Computed values

Calculations on orthorhombic copper vanadium selenide (space group #44) with HSE12s yield a calculated band gap of 0.00 eV. With r²SCAN, we obtain for rhombohedral Al7P2As3Bi2 (space group #160) (-0.8% biaxial strain in the (0001) plane) a calculated band gap of 0.00 eV. Calculations on C2P2O6Te2 (space group C2/c) (at 6 GPa) with HLE17 yield a calculated band gap of 2.06 eV. Calculations on triclinic C16H20S2 (space group #2) (at 4 GPa) with DSH yield a calculated band gap of 4.12 eV. With HSE06, we obtain for orthorhombic NiNbSi3 (space group #65) (-1.6% uniaxial strain along [001]) a calculated band gap of 0.00 eV. With rVV10+U, we obtain for ScBiFe2O6 (space group R3) (spins ferromagnetic) a calculated band gap of 1.40 eV. With HSE12, we obtain for hexagonal rubidium dichloroiodide (space group #194) a calculated band gap of 3.87 eV. With PBEsol, we obtain for GaSeTe (space group P1) a calculated band gap of 0.55 eV. With GW (G0W0 from PBE), we obtain for InGaAlAs3 (space group P3m1) a calculated band gap of 0.83 eV. With HSEsol, we obtain for trigonal ordered In0.5Ga0.5S (space group #156) (on the lattice of InGaSe2) a calculated band gap of 1.35 eV. Calculations on triclinic MnNaPO5 (space group #2) with evGW@r²SCAN yield a calculated band gap of 3.39 eV. Calculations on Ta5VCr2 (space group I4/mmm) (+3% biaxial strain in the (110) plane) with HSE06 yield a calculated band gap of 0.00 eV.